[PBE] MnCl3 [P3212], sheet, 1 layer (remark: not the ground state): electron affinity = 6.10 eV
[revTPSS] M-type YTaO4(010), 16.6 Å film: electron affinity = 3.41 eV
[HSE06] WCrO6 [P4/n], sheet, 2 layers (remark: doubtful): electron affinity = 8.61 eV
[RPBE] TiO2, (110) film, about 8 Å thick: electron affinity = 3.97 eV
[r²SCAN] AgCoO2 [R-3m], (11-20) surface, 8.5 Å film: electron affinity = 4.18 eV
[WC] B1 MgO(001), 17.0 Å film: electron affinity = 1.60 eV; vs experiment: MgO (Fm-3m): electron affinity = 0.85 eV
[PBEsol] zinc-blende GaP(110) [F-43m], 15.4 Å film: electron affinity = 4.31 eV; vs experiment: electron affinity = 3.45 eV (single crystal, (110) face, cleaved surface, approximate preliminary value, photoemission)
[PBE+D3(BJ)] ordered Sn0.5Ge0.5S2 [I41/a], sheet, 2 layers: electron affinity = 4.65 eV
[LDA] Ge2TeSe [Pmc21], sheet, 2 layers (remark: doubtful: the cells may differ in a second way, such as a distortion that only some of them made, so their differences needn't come from the stated change): electron affinity = 3.99 eV
[HSE06@PBE] Si3H [P-3m1], sheet, 2 layers: electron affinity = 3.46 eV
[PBEsol] HfSSe, neutral Hf monovacancy (next to 4 S and 2 Se) in a sheet, 27-atom cell (remark: doubtful): electron affinity = 4.88 eV
[PBEsol] monoclinic ZrO2 [P21/c], (001) surface, 5.2 Å film: electron affinity = 3.19 eV; vs experiment: ZrO2 (phase not stated): electron affinity = 2.5 eV
[PBE] ordered In0.5Al0.5Se, sheet (remark: doubtful): electron affinity = 4.41 eV
[PBE+D3(BJ)] SnPtS2Se2 [Pm], sheet, 3 layers (remark: doubtful): electron affinity = 5.40 eV
[PBEsol] β-CuCl(11-20), 3.7 Å film: electron affinity = 3.22 eV
[PBEsol] ordered Sc0.5In0.5N, (100) film, about 10 Å thick ({110} on the underlying cubic axes), with Y for the outermost Sc: electron affinity = 3.22 eV
[HSE06@PBE] theta-Al2O3 [C2/m], (001) surface, 22.0 Å film: electron affinity = 3.29 eV; vs experiment: Al2O3 (phase not stated): electron affinity = 1.35 eV
[r²SCAN] In3Ga2P5 [I-4m2], (100) surface, 6.1 Å film: electron affinity = 4.66 eV
[PBE] monoclinic Li2ZrO3 [C2/c], (010) surface, 13.6 Å film: electron affinity = 2.48 eV
[LDA] ordered W0.75Mo0.25S1.75Te0.25 [Cm], sheet, 2 layers (remark: doubtful): electron affinity = 3.90 eV
[revPBE] AuAgI2(11-20) [R3m], 9.1 Å film (remark: doubtful: the cells may differ in a second way, such as a distortion that only some of them made, so their differences needn't come from the stated change): electron affinity = 3.63 eV
[PBEsol+D3(BJ)] BCT-ZnO(100), 5.5 Å film: electron affinity = 3.85 eV; vs experiment: ZnO (P63mc): electron affinity = 4.2 eV
[r²SCAN+D3(BJ)] SrCl2 [Pnnm], (010) surface, 6.6 Å film: electron affinity = 1.99 eV
[HSE06] PtS2 [P-3m1], sheet, 3 layers: electron affinity = 4.74 eV